When Ni2SiZr2 in Immm, No. 71 is calculated with PBEsol+DMFT, the maximum dynamically screened moment of a d shell in the paramagnetic state is 0.035 μB, the max. instantaneous d moment is 1.025 μB and the ratio of the quasiparticle effective mass to the band mass is 1.070.
When Ta3NbMo2 in P4/mmm is calculated with PBEsol+DMFT, the maximum dynamically screened moment of a d shell in the paramagnetic state is 0.145 μB, the max. instantaneous d moment is 1.740 μB and the ratio of the quasiparticle effective mass to the band mass is 1.067.
When CaO6Pd2Sr in Amm2, No. 38 is calculated with PBEsol+DMFT, the maximum dynamically screened moment of a d shell in the paramagnetic state is 0.036 μB and the max. instantaneous d moment is 1.112 μB.
When BMgRh3 in Pm-3m, No. 221 is calculated with PBEsol+DMFT, the maximum dynamically screened moment of a d shell in the paramagnetic state is 0.114 μB, the max. instantaneous d moment is 1.194 μB and the ratio of the quasiparticle effective mass to the band mass is 1.208.
We ran PBEsol+DMFT on Ca3CoC4 in C2/m (+0.5% biaxial strain in the (100) plane) and found that its maximum dynamically screened moment of a d shell in the paramagnetic state is 0.429 μB, its max. instantaneous d moment is 1.375 μB and its ratio of the quasiparticle effective mass to the band mass is 1.810.
We ran PBEsol+DMFT on Hg2MnS2Se2Zn in P1, No. 1 (under biaxial strain of +3% in the (001) plane) and found that its maximum dynamically screened moment of a d shell in the paramagnetic state is 4.808 μB and its max. instantaneous d moment is 4.828 μB.
We ran PBEsol+DMFT on CoCrSe2 in P-31m, No. 162 and found that its maximum dynamically screened moment of a d shell in the paramagnetic state is 3.345 μB and its max. instantaneous d moment is 3.578 μB.
We ran PBEsol+DMFT on Fe2La2O3S2 in I4/mmm, No. 139 and found that its maximum dynamically screened moment of a d shell in the paramagnetic state is 3.789 μB and its max. instantaneous d moment is 3.820 μB.
We ran PBEsol+DMFT on MoS6V2 in R-3, No. 148 (uniaxial [11-20] strain of +1.6%) and found that its maximum dynamically screened moment of a d shell in the paramagnetic state is 0.386 μB, its max. instantaneous d moment is 1.855 μB and its ratio of the quasiparticle effective mass to the band mass is 1.324.
We ran PBEsol+DMFT on Ga3RuZn2 in R-3m, No. 166 and found that its maximum dynamically screened moment of a d shell in the paramagnetic state is 0.059 μB, its max. instantaneous d moment is 1.389 μB and its ratio of the quasiparticle effective mass to the band mass is 1.077.
When Fe5Ga in Cmmm (+1.6% biaxial strain in the (001) plane) is calculated with PBEsol+DMFT, the maximum dynamically screened moment of a d shell in the paramagnetic state is 2.273 μB and the max. instantaneous d moment is 2.590 μB.
We ran PBEsol+DMFT on Au5Ni in P4/mmm, No. 123 and found that its maximum dynamically screened moment of a d shell in the paramagnetic state is 0.358 μB, its max. instantaneous d moment is 1.000 μB and its ratio of the quasiparticle effective mass to the band mass is 1.704.
When B2 NiAl in Pm-3m is calculated with PBEsol+DMFT, the maximum dynamically screened moment of a d shell in the paramagnetic state is 0.035 μB, the max. instantaneous d moment is 0.929 μB and the ratio of the quasiparticle effective mass to the band mass is 1.154.
We ran PBEsol+DMFT on HfNb3O6 in R-3, No. 148 and found that its maximum dynamically screened moment of a d shell in the paramagnetic state is 0.054 μB and its max. instantaneous d moment is 1.514 μB.
When Ru2Ag in P-6m2 is calculated with PBEsol+DMFT, the maximum dynamically screened moment of a d shell in the paramagnetic state is 0.529 μB, the max. instantaneous d moment is 1.661 μB and the ratio of the quasiparticle effective mass to the band mass is 1.428.
We ran PBEsol+DMFT on L12 Co3Ti in Pm-3m, No. 221 (under biaxial strain of -3.6% in the (111) plane) and found that its maximum dynamically screened moment of a d shell in the paramagnetic state is 0.331 μB, its max. instantaneous d moment is 1.617 μB and its ratio of the quasiparticle effective mass to the band mass is 1.614.
When MnO6Sr2W in I4/m, No. 87 is calculated with PBEsol+DMFT (remark: not the ground state), the maximum dynamically screened moment of a d shell in the paramagnetic state is 4.776 μB and the max. instantaneous d moment is 4.799 μB.
We ran PBEsol+DMFT on LiRhS2 in P-3m1, No. 164 and found that its maximum dynamically screened moment of a d shell in the paramagnetic state is 0.036 μB and its max. instantaneous d moment is 1.161 μB.
When Pd2Ti in I4/mmm, No. 139 (uniaxial [001] strain of -3%) is calculated with PBEsol+DMFT, the maximum dynamically screened moment of a d shell in the paramagnetic state is 0.145 μB, the max. instantaneous d moment is 1.594 μB and the ratio of the quasiparticle effective mass to the band mass is 1.111.
We ran PBEsol+DMFT on Mo2NTa in C2/m, No. 12 and found that its maximum dynamically screened moment of a d shell in the paramagnetic state is 0.000 μB, its max. instantaneous d moment is 1.737 μB and its ratio of the quasiparticle effective mass to the band mass is 1.087.
We ran PBEsol+DMFT on CoPt2Ni2 in I4mm and found that its maximum dynamically screened moment of a d shell in the paramagnetic state is 1.364 μB, its max. instantaneous d moment is 1.801 μB and its ratio of the quasiparticle effective mass to the band mass is 2.595.
When CaNi2P2 in I4/mmm, No. 139 is calculated with PBEsol+DMFT, the maximum dynamically screened moment of a d shell in the paramagnetic state is 0.057 μB, the max. instantaneous d moment is 0.961 μB and the ratio of the quasiparticle effective mass to the band mass is 1.222.
We ran PBEsol+DMFT on Cu5PdTi2 in I4/mmm, No. 139 and found that its maximum dynamically screened moment of a d shell in the paramagnetic state is 0.719 μB, its max. instantaneous d moment is 1.750 μB and its ratio of the quasiparticle effective mass to the band mass is 1.452.
We ran PBEsol+DMFT on C2Hf2V in R-3m, No. 166 and found that its maximum dynamically screened moment of a d shell in the paramagnetic state is 0.102 μB, its max. instantaneous d moment is 1.759 μB and its ratio of the quasiparticle effective mass to the band mass is 1.060.